First-principles data

ordered InP<sub>0.4</sub>Sb<sub>0.6</sub> in I-4m2, #119
functional: r2SCAN
enthalpy of formation: -0.2 eV atom⁻¹